Computed values

Q: What does r2SCAN+U give for GdMo<sub>5</sub>O<sub>8</sub> [P2<sub>1</sub>/c]?
A: The r2SCAN+U BTE phonon MFP at 50% thermal conductivity accumulation at 300 K is 40.4 nm and the 4-phonon to total scattering rate ratio τ<sub>4ph</sub>⁻¹/τ<sub>tot</sub>⁻¹ for heat-carrying modes (phonon BTE, r2SCAN+U, 300 K) is 5.0 %.

Task: estimate the strained cells' levels (r2SCAN, without spin-orbit coupling) result for Se<sub>8</sub>S [C2].
Answer: deformation potential constant E<sub>1</sub> for electrons 4.1 eV

Q: What does MPB, on r2SCAN with the gap of HSE06 give for BaCaTiO<sub>4</sub> [P2<sub>1</sub>/c]?
A: The shortest anomalous-dispersion wavelength λ<sub>min</sub> of a waveguide is 631 nm.

Q: What does DFT-r2SCAN give for a (110) slab of Sc<sub>3</sub>C<sub>4</sub> [P4/mcc]?
A: The surface energy per unit area is 1.52 J/m².

Q: What does DFT-r2SCAN give for La<sub>2</sub>ZnO<sub>2</sub> [I4/mmm]?
A: The G is 22 GPa and the elastic modulus is 58 GPa.

Task: estimate the G0W0@r2SCAN (with r2SCAN's spin-orbit coupling added) result for ordered Ta<sub>0.5</sub>Nb<sub>0.5</sub>OI<sub>2</sub> [P1].
Answer: calculated min. direct gap (G0W0, incl. SOC) 1.81 eV and calculated direct QP gap minus fundamental QP gap (G_0W_0, SOC included) 0.10 eV

Q: What does derived from AMSET without the carriers' screening of phonons (r2SCAN's bands fitted to HSE06's, with spin-orbit coupling), and from the phonons' Boltzmann equation (r2SCAN) give for HgZn<sub>2</sub>S<sub>3</sub> [Fdd2]?
A: The maximum n-type thermoelectric figure of merit at 600 K (κ<sub>L</sub> scaled from 300 K) is 0.2.

Task: estimate the DFT-r2SCAN result for Ti<sub>2</sub>GeO<sub>6</sub> [P4<sub>2</sub>/mnm].
Answer: high-frequency dielectric constant 5.96, frequency of the softest optical mode at the Brillouin-zone center -37 cm⁻¹ and maximum phonon frequency ω<sub>max</sub> at Γ (with NAC) 815 cm⁻¹

Task: estimate the DFT-r2SCAN result for Zn2Pt3O8 [R3m].
Answer: G 47 GPa and elastic modulus 119 GPa

Task: estimate the DFT-r2SCAN result for Ba<sub>2</sub>Ni<sub>2</sub>Cu [Cm].
Answer: theoretical density 5.35 g cm⁻³, decomposition energy (negative if stable) 22 meV atom⁻¹, cohesive energy 3.46 eV per atom and total density of states (TDOS) at E<sub>F</sub> 0.60 per eV per atom

Q: What does r2SCAN+rVV10 give for Ga<sub>5</sub>P<sub>3</sub>Se<sub>3</sub> [Pmc2<sub>1</sub>]?
A: The bulk modulus B<sub>0</sub> is 60 GPa.

Task: estimate the r2SCAN+rVV10 result for Ir<sub>4</sub>Ge<sub>5</sub>Te<sub>3</sub> [P1].
Answer: atomic volume 19.6 Å^3/atom

Task: estimate the r2SCAN, at 300 K with vibrations result for Na7Sr8Mg9 [R-3m].
Answer: V(300 K) from r2SCAN with phonon contributions 36.72 Å^3/atom

Task: estimate the r2SCAN+rVV10 result for ZnInAlS<sub>4</sub> [Imma].
Answer: theoretical density 4.07 g cm⁻³, decomposition energy (negative if stable) 26 meV atom⁻¹ and cohesive energy 3.91 eV per atom

Task: estimate the DFT-r2SCAN result for a (210) slab of ScOs<sub>2</sub>Ga [Fm-3m].
Answer: surface energy per unit area 1.65 J/m²

Q: What does DFT-r2SCAN give for Li5Ti8O16 [P-42m] (remark: the magnetic order is undecided)?
A: The maximum on-site magnetic moment is 0.17 Bohr magnetons, the spontaneous magnetization is 0.04 T, the Fermi-level spin polarization magnitude is 39 % and the min(E<sub>non</sub>-FM) − E<sub>FM</sub> is 3.7 meV per magnetic atom.